TiVRu4Ni2 in Cmmm / vdW-DF2 (remark: doubtful: it includes the strain energy of another functional's geometry) / formation energy referenced to the P4/mmm phases of VRu2Ni and TiRu2Ni: -2.150 meV per atom